Calculated properties

Ba3Zn2As4 (C2/m), (010) surface, 9.0 Å film by PBE+D3(BJ) (remark: doubtful: it includes the strain energy of another functional's geometry) → surface energy 0.83 J/m²
(001)-oriented rock-salt lead selenide surface, 18.6 Å thick film by PBEsol (remark: doubtful: it includes the strain energy of another functional's geometry) → surface energy 0.24 J/m²